Formula & Space group & Theory & Remark & Lowest optical phonon frequency at Γ (imaginary shown as negative) [1/cm] \\
\hline
Mg₂Mn₂N & P4/mmm & PET-OMat-S (machine-learned potential) & not the ground state & 100.3 \\